{"compound": "cubic TiCs₂I₆", "space_group": "Fm-3m", "method": "r2SCAN+rVV10", "ΔE_f [eV atom⁻¹]": -1.33}
{"compound": "rhombohedral PtNiO₂", "space_group": "R-3m", "method": "r²SCAN", "ΔE_f [eV atom⁻¹]": -0.92}
{"compound": "tetragonal AgCsH₂", "space_group": "I4/mcm", "method": "r²SCAN", "ΔE_f [eV atom⁻¹]": -0.12}
{"compound": "orthorhombic Li₁₂O₇", "space_group": "Cmmm", "method": "r²SCAN", "ΔE_f [eV atom⁻¹]": -1.82}
{"compound": "monoclinic HB₃O₅", "space_group": "P2₁", "method": "GGA-PBE", "ΔE_f [eV atom⁻¹]": -2.03}
{"compound": "chalcopyrite GaAgSe₂", "method": "GGA-PBE", "ΔE_f [eV atom⁻¹]": -0.45, "measured": "formation enthalpy -239.4 kJ/mol (298 K, EMF)"}
{"compound": "tetragonal Ga₂ZnMn₄Zr", "space_group": "I4₁/amd", "method": "r²SCAN", "ΔE_f [eV atom⁻¹]": -0.19}
{"compound": "tetragonal Mo₅GeB₂", "space_group": "I4/mcm", "method": "r²SCAN", "ΔE_f [eV atom⁻¹]": -0.31}
{"compound": "cubic CoVTi₂", "space_group": "F-43m", "method": "r²SCAN", "ΔE_f [eV atom⁻¹]": 0.02}
{"compound": "calcite-type InBO₃", "method": "HSE06", "ΔE_f [eV atom⁻¹]": -2.14}
{"compound": "orthorhombic PdCuKO₂", "space_group": "Imma", "method": "r²SCAN", "ΔE_f [eV atom⁻¹]": -0.90}
{"compound": "Ti4H3", "space_group": "Pm-3m", "method": "GGA-PBE", "ΔE_f [eV atom⁻¹]": -0.26}